{"compound": "the reaction Ti(N(CH3)2)4(g) + 1/2 [AlCl3]2(g) + 3/2 H2(g) → TiAl(s) + 2 HN(CH3)2(g) + 2 CH3NCH2(g) + 3 HCl(g)", "method": "ωB97M-V with measured sublimation enthalpies and rev-vdW-DF2's formation energy of the solid", "remark": "this method missed its lab check", "enthalpy of reaction at 298 K [eV]": 6.18}
{"compound": "InGaZnO4", "space_group": "P2/m", "system": "Li on Zn's site next to Mg on Zn's site, Ga and Zn ordered in rows, charge -1, atom: O with 2 Ga at 1.87 Å, 1 Li at 2.03 Å and 1 Mg at 2.15 Å, 2.0 Å from the defect", "method": "PBEsol ΔSCF on r2SCAN geometries", "remark": "such values missed their lab check", "O 1s BE shift referenced to the same crystallographic site in the pristine host [eV]": -0.62, "ΔEB(O 1s) relative to the perfect-crystal O site average [eV]": -0.36}
{"compound": "Li5Ni3N3", "space_group": "P-62m", "method": "PBEsol + Boltzmann transport", "remark": "the same calculation in r2SCAN missed its lab check", "EMFP at 295 K, ∥ a (ρλ product / phonon-limited resistivity) [nm]": 33.8, "electron mean free path λ along c at 295 K, from the ρλ product and the phonon-limited resistivity [nm]": 36.0, "electron mean free path along [100], weighted by contribution to the current, at 295 K [nm]": 36.2, "c-axis electron mean free path at 295 K (current-weighted average) [nm]": 36.7}
{"compound": "AlN(10-10), with one F on each top Al and one H on each top N", "system": "etch step *AlF + *NH + HF(g) → *AlF-F + *NH-H (HF splitting its H-F bond over AlF and NH), 0.93 nm² cell", "method": "r2SCAN+rVV10", "bond length d_Al–F in the product for the bond formed in the reaction [Å]": 1.72, "bond length d_N–H in the product for the bond formed in the reaction [Å]": 1.04}
{"compound": "CuAl2", "space_group": "I4/mcm", "system": "C-O pair (interstitial C and interstitial O), θ phase structure, 96-site supercell, 4.61 Å apart, sharing no host neighbours, C beside 4 Al, O beside 4 Al", "method": "r²SCAN", "change in total relaxation volume on association of the two defects [Å3]": -0.3, "maximum host-atom displacement [Å]": 0.35, "partial charge on carbon from Bader analysis [e]": -2.65, "closest C-Al contact [Å]": 1.94, "partial charge on oxygen from Bader analysis [e]": -1.83, "closest O-Al contact [Å]": 1.90}
{"compound": "orthorhombic GeSe", "system": "Al interstitial", "method": "DD-RSH-CAM", "remark": "a lower state may be missing; this method missed its lab check", "(3+/+) charge transition level above the VBM [eV]": 0.50, "(3+/+) charge transition level below the CBM [eV]": 0.79}
{"compound": "NH3 on Rh(111) with 9.9 preadsorbed O atoms per nm²", "system": "1.01 nm² cell", "method": "RPBE//rev-vdW-DF2", "remark": "the same calculation in rev-vdW-DF2 missed its lab check on clean surfaces; the layer rearranges into a higher form than its reference, and a lower one may exist; the search may have missed a lower arrangement of the layer", "adsorption energy (negative values indicate binding) [eV]": -0.54, "ΔE_ads relative to the clean surface (positive = weaker adsorption) [eV]": 0.05}
{"compound": "scission of surface-bound CH2C(O)CHCC(CC)CC into surface-bound CH2C(O)CHCC(C)CC and a carbon adatom on Ru(10-11)", "method": "RPBE//rev-vdW-DF2", "remark": "not checked against measurements", "reaction energy with each species adsorbed separately [eV]": -0.69}
{"compound": "(001)-oriented polar orthorhombic HfO2 (space group Pca2_1) between short-circuited (110)-oriented tantalum electrodes", "system": "8 cation planes thick, bcc Ta strained to fit the film, abrupt single-domain model, polarization counted from cubic fluorite", "method": "RPBE on r2SCAN+rVV10 geometries", "remark": "the same calculation in HSE06 missed its lab check", "n-type SBH (polarization away from the interface) [eV]": 1.30, "EC − EF at the interface that the polarisation points towards [eV]": 1.77, "Schottky barrier for holes ΦBp (P away from the contact) [eV]": 3.30, "depth of the valence-band maximum below the electrode Fermi level (P toward the interface) [eV]": 2.83}
{"compound": "(101) surface of α-cristobalite SiO2 with a single-silanol density of 4.9 nm⁻²", "system": "etch step (*O)3Si(CF3) + HF(g) + H2O(g) → (*O)2SiF(CF3) + *OH + H2O(g) (HF breaking the Si-O back bond, with H2O as the proton's relay), 1.63 nm² cell", "method": "r2SCAN+rVV10", "remark": "the saddle may be that of another motion", "Si-F distance at the transition state (a bond that the reaction forms) [Å]": 1.58, "O-H distance at the transition state (a bond that the reaction forms, shorter of two) [Å]": 0.96, "O-H distance at the transition state (a bond that the reaction forms, longer of two) [Å]": 0.96, "fluorine–hydrogen separation in the transition state for the bond that breaks [Å]": 4.20, "oxygen–hydrogen separation in the transition state for the bond that breaks [Å]": 2.25, "silicon–oxygen separation in the transition state for the bond that breaks [Å]": 3.01}
{"compound": "interstitial H near the interface of SiO2 on Si(001) under 1.5% biaxial compression", "system": "8.3 Å into the Si from interface 1, bonded to 2 Si at charge +1, bonded to 1 Si at charge -1", "method": "r²SCAN", "remark": "one site in one model; the same calculation in HSE06 missed its lab check", "Fermi energy relative to the Si VBM at which charge states +1 and -1 are equally stable [eV]": 0.45}
{"compound": "B-site oxygen with a neighboring hydrogen adatom in a substrate-free single layer of h-BN", "method": "HSE06", "remark": "the same atoms are lower as another defect; such values missed their lab check", "(+/0) charge transition level above the VBM [eV]": -0.31, "vacuum-aligned ε(+1/0) [eV]": -6.88, "(0/-) charge transition level above the VBM [eV]": 4.08, "vacuum-aligned ε(0/-1) [eV]": -2.48}
{"compound": "Al2O3", "system": "struck Al lattice atom, corundum structure, bonded to 6 O, 190-atom cell at 0 K, kicked about 3° off [0001], 46° from pointing at a bonded neighbour, on a line that passes 0.1 Å from the Al atom 2.6 Å ahead, one trajectory after a recoil of 27.1 eV", "method": "r2SCAN molecular dynamics", "PKA kinetic energy at t = 3.23 fs [eV]": 24.67, "PKA kinetic energy at t = 4.86 fs [eV]": 21.34, "PKA kinetic energy at t = 7.41 fs [eV]": 14.03, "PKA kinetic energy at t = 11.43 fs [eV]": 3.55, "PKA kinetic energy at t = 16.98 fs [eV]": 0.04, "PKA kinetic energy at t = 23.99 fs [eV]": 0.83}
{"compound": "a free-standing (111) film of 4 cation layers cut from polar orthorhombic (Pca21) ZrO2", "system": "polar axis c, with 1 × (OH⁻ added on the positive face and H⁺ added on the negative face) per 46 Å² cell", "method": "r2SCAN+rVV10", "remark": "not checked against measurements", "ECoN in cation layer 1 (numbered from the positive face of the polarization)": 6.0, "ECoN in cation layer 2 (numbered from the positive face of the polarization)": 6.7, "ECoN in cation layer 3 (numbered from the positive face of the polarization)": 6.8, "ECoN in cation layer 4 (numbered from the positive face of the polarization)": 5.8}
{"compound": "gaseous WCl(NH2)", "system": "name: amidochlorotungsten", "method": "ωB97M-V without VV10//ωB97X-D3(BJ)", "remark": "not checked against measurements; a ground state's spin is unsure", "mean static electronic polarisability [Å3]": 10.7}
{"compound": "OH-terminated amorphous HfO2 (6.7 OH nm⁻²)", "system": "reaction O-H* + MoO2Br2 → O-MoO2Br* + HBr, 1.19 nm² cell, gas at 10 Pa", "method": "transition-state theory on ωB97M-V//r2SCAN+rVV10", "remark": "r2SCAN+rVV10 missed its lab check on sticking probabilities; one patch of a glass that a learned potential made; with estimated vibrations", "Arrhenius activation energy referenced to the adsorbed state at 250 °C [eV]": 1.03, "log10 of the first-order rate constant for reaction of the adsorbed species, in s⁻¹, at 250 °C": 3.2, "log10 of the reverse rate constant in s⁻¹ at 250 °C": 8.1, "decadic logarithm of the reaction probability per incident molecule at 250 °C": 0.0}
{"compound": "Nb(110) with 3.3 F per nm² on its terrace", "system": "etch step *NbO + *F → NbOF(g) (the Nb is an adatom, and takes F from the terrace), 1.23 nm² cell", "method": "RPBE//r2SCAN+rVV10", "remark": "not checked against measurements; its electronic state is in doubt; the open-shell product is less sure", "reaction energy to the separated products [eV]": 3.55}
{"compound": "a-GeO2", "system": "reaction Ge-O + HF → Ge-F + H-O of one molecule with one Ge-O bond, at one 1.76 Å bond picked for a low transition state, with the attacked Ge bonded to 4 O, and the leaving O to 2 Ge at an angle of 110° to the bond", "method": "r2SCAN+rVV10", "remark": "a learned potential made the glass; other bonds change too", "zero-point energy correction to the pre-reaction complex energy (relative to the free gas and the empty glass) [eV]": 0.07}
{"compound": "amorphous phase of In-Ga-Zn-O with 1:1:2 cation stoichiometry", "system": "In atom (with a share of the trapped electrons; neighbours O at 2.14, 2.15 and 2.26 Å; nearest metal Zn at 2.53 Å; 2.33 Å from the defect) at an O vacancy holding one H (charge -1; as H on metal; the missing O was bonded to 1 In, 1 Ga and 2 Zn; nearest metals Zn at 2.1 Å, In at 2.3 Å, Zn at 2.3 Å, Ga at 2.5 Å and Ga at 3.4 Å)", "method": "HSE06 ΔSCF on r2SCAN geometries", "remark": "not checked against measurements; a learned potential made the glass; metals trap two of the electrons, and in HSE06 such forms are almost never as stable as charge +1; includes a lasting rearrangement of the glass; without the cell's charged background, about 0.2 eV higher per unit of positive charge", "In 3d chemical shift in binding energy, referenced to the average of all In sites in the defect-free film [eV]": -0.14}
{"compound": "the gas-phase dissociation SiH2(nPr) → SiH(nPr) + H", "method": "r2SCAN-D4//ωB97X-D3(BJ)", "remark": "not checked against measurements", "BDE(0 K) [eV]": 3.11}
{"compound": "SiCl2CH2CHCH2_ads → SiClCH2CHCH2_ads + Cl_ads on silicon-terminated CoSi2(111)", "method": "optB88-vdW//rev-vdW-DF2", "remark": "not checked against measurements", "reaction energy with each species adsorbed separately [eV]": 0.19}
{"compound": "dissociative electron capture by gaseous AuCl(PH3) to form the AuCl⁻ anion and neutral PH3", "method": "r2SCAN-D4//ωB97X-D3(BJ)", "remark": "not checked against measurements", "thermochemical reaction threshold ΔE(0 K) [eV]": 0.32}
{"compound": "Y2Pd2In", "space_group": "P4/mbm", "system": "r2SCAN structure", "method": "r2SCAN + Boltzmann transport with a constant mean free path", "remark": "this method missed its lab check; a component's sign depends on the scattering that is assumed; the bands' parts of the mean Hall coefficient nearly cancel, so unequal scattering could change even its sign", "ordinary Hall coefficient R0 at 295 K in a weak field parallel to a (negative for electron-like carriers) [×10⁻¹⁰ m³/C]": 2.04, "ordinary part of the weak-field Hall coefficient at 295 K for H//c (RH < 0 if electron-like) [×10⁻¹⁰ m³/C]": -5.78, "ordinary RH at 295 K (low-field limit, directional average, negative if electron-like) [×10⁻¹⁰ m³/C]": -0.563}
{"compound": "Si-substituted Pbca HfO2 (antipolar orthorhombic), Si/(all cations) = 6.25%", "system": "clamped to the polar phase's (111) plane at -2% biaxial strain, in its own lowest orientation, one quasi-random Hf30Si2O64 cell", "method": "r2SCAN+rVV10", "effective coordination number around Si": 5.1, "average bond distance of Si to its bonded neighbors [Å]": 1.799, "effective coordination number around Hf": 6.7, "average bond distance of Hf to its bonded neighbors [Å]": 2.119, "effective coordination number around O": 3.2, "average bond distance of O to its bonded neighbors [Å]": 2.081}